Calculated properties

When the (100) surface of Cs2NiCl5 in I4mm, tetragonal (thickness t = 14.4 Å) is calculated with r2SCAN+rVV10, the magnetic moment is 0.1 μB per atom.